{"compound": "MoSiC2", "space_group": "P6_3mc, No. 186", "method": "PET-MAD-S 1.6 (machine-learned potential)", "elastic stiffness constant C44 [GPa]": 73.19}
{"compound": "YInO3", "space_group": "R32, No. 155", "method": "MACE-MPA-0+D3(BJ) (machine-learned potential)", "elastic stiffness constant C44 [GPa]": 57.70, "Poisson's ratio ν_H in the Hill approximation": 0.334, "longitudinal sound speed in the polycrystalline material [km/s]": 6.112, "S-wave velocity of the polycrystalline material [km/s]": 3.049, "elastic Debye temperature θ_D [K]": 423.0}
{"compound": "CdGeCl6", "space_group": "R3, No. 146", "method": "SevenNet-l3i5+D3(BJ) (machine-learned potential)", "elastic stiffness constant C44 [GPa]": 4.13, "Poisson's ratio ν_H in the Hill approximation": 0.289}
{"compound": "In3PAsSb", "space_group": "P3m1, No. 156", "method": "DFT-PBEsol", "elastic stiffness constant C44 [GPa]": 22.15, "Poisson's ratio ν_H in the Hill approximation": 0.302, "empirically estimated Vickers hardness [GPa]": 3.715, "longitudinal sound speed in the polycrystalline material [km/s]": 3.994, "S-wave velocity of the polycrystalline material [km/s]": 2.126, "elastic Debye temperature θ_D [K]": 229.9}
{"compound": "LaGe2TaO8", "space_group": "I-4m2, No. 119", "method": "MACE-MPA-0 (machine-learned potential)", "elastic stiffness constant C44 [GPa]": 56.19, "maximum zone-centre vibrational frequency of the computational cell [cm^-1]": 835.6, "Poisson's ratio ν_H in the Hill approximation": 0.333, "longitudinal sound speed in the polycrystalline material [km/s]": 6.354, "S-wave velocity of the polycrystalline material [km/s]": 3.177, "elastic Debye temperature θ_D [K]": 451.4}
{"compound": "CdHgZn2S4", "space_group": "P3m1, No. 156", "method": "Stillinger-Weber (force field)", "elastic stiffness constant C44 [GPa]": 27.60, "Poisson's ratio ν_H in the Hill approximation": 0.323, "longitudinal sound speed in the polycrystalline material [km/s]": 4.881, "S-wave velocity of the polycrystalline material [km/s]": 2.495, "elastic Debye temperature θ_D [K]": 295.9}
{"compound": "InBiPCl", "space_group": "R3m, No. 160", "method": "SevenNet-l3i5+D3(BJ) (machine-learned potential)", "elastic stiffness constant C44 [GPa]": 14.02, "Poisson's ratio ν_H in the Hill approximation": 0.384}
{"compound": "WMoN2", "space_group": "P-3m1", "method": "PET-OMAD-S (machine-learned potential)", "elastic stiffness constant C44 [GPa]": 296.5}